- Cu3TaSe4 [I-42m]: PET-OMat-S (machine-learned potential) Hill shear modulus 16.86 GPa, VRH-averaged elastic modulus E 46.53 GPa, elastic stiffness constant C11 80.40 GPa, elastic stiffness constant C12 57.30 GPa, elastic stiffness constant C13 56.82 GPa, elastic stiffness constant C33 80.31 GPa
- IrNi5Co [I4mm, tetragonal]: WC net magnetic moment μ 0.66 μB/atom
- VAu2 [Immm]: HISS (remark: not the ground state) calculated band gap 0.00 eV
- NbTa2Se4 [Pm, monoclinic]: optPBE-vdW E_f -0.75 eV/atom
- Ag4Pd4La3 [Immm, orthorhombic], constrained to the La3Pd4Zn4 lattice: r2SCAN θD from the mean sound velocity 190.8 K
- C7H5NS5 [P-1, triclinic]: rVV10 (remark: doubtful: the cells may differ in a second way, such as a distortion that only some of them made, so their differences needn't come from the stated change) orientationally averaged effective hole mass (harmonic average) 1.690 m_e
- CrBO4 [I-4]: r2SCAN net magnetic moment μ 0.17 μB/atom
- GaAg2AsSe4 [I-4, tetragonal]: PBEsol E_f -0.15 eV/atom
- FeRu2Ti3 [P4/mmm, tetragonal], P = 12 GPa: rev-vdW-DF2 calculated band gap 0.00 eV
- FeMoV [P4/nmm, tetragonal]: MACE-MPA-0 (machine-learned potential) E_f -0.08 eV/atom
- Y4GeBiSe2 [Imma, orthorhombic], (001) plane strained biaxially by -1%: r2SCAN DOS within ~0.4 eV of EF 0.266 states/eV per atom, E(ε) − E(0) 3.092 meV per atom, ⟨σ∥⟩ (tension positive) -1.861 GPa
- AlFeKH6 [P312, trigonal]: PBEsol electron effective mass 1.40 m_e
- ReTa2S6 [Cm, monoclinic]: vdW-DF-C09 volume per atom 17.7 A^3/atom
- CuKH3 [I4/mmm, tetragonal]: PBEsol volume per atom 11.2 A^3/atom
- Zn2Cr4CAs [P-3m1, trigonal]: PBEsol wavenumber of the lowest-lying optical phonon at the Brillouin zone centre (negative if imaginary) 74.00 cm⁻¹
- TaAsS [P4/nmm, tetragonal]: r2SCAN volumetric mass density 9.224 g/cm3, average nearest-neighbor distance 2.618 Å, a-axis length 3.811 Å, c 7.139 Å, mean distance d_avg of the 5 nearest atoms from the S site 2.776 Å